Calculated properties

Compound & Case & Theory & Remark & Energy difference from the wurtzite phase, E − E_wurtzite [meV per formula unit] \\
\hline
layered hexagonal Al₀.₆₇Sc₀.₃₃N (layers constrained to be planar) co-doped with 8.33% Si on the cation sublattice and 8.33% C on the anion sublattice & stress-free, Al₂₈Sc₁₆Si₄C₄N₄₄ SQS supercell, one configuration & r²SCAN+rVV10 & not checked against measurements & 141.1 \\
magnesium and molybdenum co-doped GaN, hexagonal BN-like polymorph with planarity enforced, 25% and 8.33% of cation sites respectively & stress-free, Ga₃₂Mg₁₂Mo₄N₄₈ SQS supercell, one configuration & r²SCAN+rVV10 & not checked against measurements; an electronic state is unsure; a structure has almost no gap, so the k-mesh may be too coarse & 255.0 \\
Mg/W co-doped zinc-blende GaN (25% Mg and 8.33% W, as fractions of cation sites) & stress-free, Ga₃₂Mg₁₂W₄N₄₈ SQS supercell, one configuration & r²SCAN & not checked against measurements & -21.3 \\
boron and yttrium co-doped AlN, hexagonal BN-like polymorph with planarity enforced, 4.17% and 4.17% of cation sites respectively & stress-free, Al₄₄B₂Y₂N₄₈ SQS supercell, one configuration & HSE06 on r²SCAN+rVV10 geometries & not checked against measurements & 259.4 \\